Compound; Symmetry; Case; Method; Largest shift of a host atom [Å]
GaInS3; R32, No. 155; neutral S self-interstitial (S_i), 30-atom supercell; PBE; 0.747
alpha-quartz SiO2; P3121; neutral Li interstitial, 27-atom cell; PBE; 0.147
L12 PtNi3; Pm-3m, No. 221; neutral interstitial C (C_i), 32-atom supercell; PBE; 0.055
Ni3Co3Fe2; P-4m2, No. 115; neutral interstitial H (H_i), 32-atom supercell; LDA; 0.060
SnSi4C5; Cm, No. 8; neutral Si self-interstitial (Si_i), 30-atom supercell; LDA; 1.097
Ca4PBiO; I4mm; neutral P interstitial, 35-atom cell; PBE; 1.107
ZrN; P63/mmc, No. 194; neutral N self-interstitial (N_i), 36-atom supercell; PBEsol; 0.653
β-MgCl2; -; neutral Cl self-interstitial (Cl_i), 72-atom simulation cell, +1% equibiaxial strain parallel to (0001); rVV10; 0.320
WMo; Cmmm; neutral H interstitial, 32-atom cell; PBE; 0.070
Ca2Ti2MnO8; C2/m; neutral H interstitial, 26-atom cell; PBEsol; 0.247
AlBN2; R3m, No. 160; neutral N vacancy defect (Vac_N) (next to 1 B), 28-atom supercell; PBE; 0.252
Sn3SiGe4; P-43m, No. 215; neutral interstitial Cu (Cu_i), 32-atom supercell; PBE; 0.106
Al3Pt2; P-3m1, No. 164; neutral interstitial O (O_i), 30-atom supercell; PBEsol; 0.289
Ti3La4O12; R-3, No. 148; neutral interstitial H (H_i), 38-atom supercell; PBE; 0.233
Ti3ZrO8; Cm, No. 8; neutral interstitial H (H_i), 36-atom supercell; PBEsol; 0.314
TiC; R-3m, No. 166; neutral C self-interstitial (C_i), 32-atom simulation cell, +3% equibiaxial strain parallel to (111); PBEsol; 0.430
TiS2; P-3m1; neutral O interstitial, 27-atom cell; PBE+D3(BJ); 0.781
Zr3HfO8; I-42m, No. 121; neutral O vacancy defect (Vac_O) (next to 2 Zr), 24-atom supercell; PBE; 0.124
phoenicochroite (Pb2CrO5); -; neutral interstitial H (H_i), 32-atom supercell; r²SCAN; 0.332
tetragonal WO3; P4/ncc, No. 130; neutral interstitial Cu (Cu_i), 32-atom supercell; PBEsol; 0.330
ZnTe; I-4m2; neutral H interstitial, under +1.6% of biaxial strain in the (001) plane, 32-atom cell; PBEsol; 0.237
corundum-type Cr2O3; -; neutral interstitial H (H_i), 40-atom supercell; PBEsol; 0.405
V2Mn2O7; C2/m, No. 12; neutral O vacancy defect (Va_O) (3-fold site), 33-atom supercell; PBEsol; 0.372
Bi2O2Se; I4/mmm; neutral H interstitial, 25-atom cell; r²SCAN; 0.444